Calculated properties

formula & symmetry & case & theory & result & expt. \\
\hline
Cu7Al & Fm-3m & neutral Al vacancy, 32-atom cell & HSE06 & electronic density of states near the Fermi level (within about 0.4 eV) 0.231 states/eV per atom & - \\
CuInS2 & Pna21 & (010) surface, 7.7 Å film & LDA & EA 4.4 eV & CuInS2 (chalcopyrite, I-42d): electron affinity = 4.04 eV \\